Simulation summary

Formula	Space group	System	Theory	Energy of cleavage [J/m²]
rhombohedral Sb2S2Te	R3m	nanosheet, 1-layer slab	PBEsol+D3(BJ)-ATM	0.64
trigonal NbCoTe2	P3m1	nanosheet, 3-layer stack	r²SCAN+D3(BJ)	0.55
monoclinic TeSe2	C2	nanosheet, 3-layer stack	SCAN+rVV10	0.36
monoclinic Sb6SSe3Te5	Cm	nanosheet, 1-layer slab	SevenNet-0+D3(BJ) (machine-learned potential)	0.42
monoclinic BiSb2GaTe6	Cm	nanosheet, 3-layer stack	rVV10	0.44
Hf2TiTe6	C2/m	sheet, 2 layers	r²SCAN+D3(BJ)	0.35
ZrNiBi	Cmcm	sheet, 1 layer	r²SCAN+D3(BJ)	0.61
rhombohedral cobalt(II) selenide	R-3m	nanosheet, 2-layer stack	r²SCAN+rVV10	0.40
monoclinic Nb2Mo2S3Se5	Cm	nanosheet, 1-layer slab	r²SCAN+D3(BJ)	0.47
rhombohedral Li2TeI6	R-3	nanosheet, 2-layer stack	r²SCAN+D3(BJ)	0.21
monoclinic CoTeI	P21/m	nanosheet, 1-layer slab	r²SCAN+rVV10	0.27
GaSBr	Pmn21	sheet, 1 layer	r²SCAN+D3(BJ)	0.22